A neutral indium-on-arsenic antisite defect in InAs (32-atom cell, As-rich) was studied in DFT-LDA (remark: doubtful: it includes the strain energy of another functional's geometry), where its defect formation energy equals 2.08 eV.
the (101) Ca<sub>5</sub>Ag<sub>4</sub>Zn surface (P4/mmm) (3.6 Å film) was studied in BEEF-vdW, where its density of states within about 0.2 eV of the Fermi level equals 0.687 states/eV per atom.